First-principles data

Within PBEsol, SrCuSnO4 in #107 (remark: doubtful) is found to have a near-Fermi-level density of states (DOS, window half-width ≈ 0.2 eV) of 0.129 states/eV per atom.

Within r²SCAN+D3(BJ), Hg4Zn4S7Se in #156 is found to have a m_e* of 0.10 m0.

Within PBEsol0, PbSnSe2 in R-3m is found to have a calculated minimum direct energy gap of 0.804 eV.

SD-Li2PNO2 (ε_biax = +3% in the (010) plane, all other strains zero) was studied in revPBE+D3(BJ), where its calculated minimum direct energy gap equals 5.653 eV.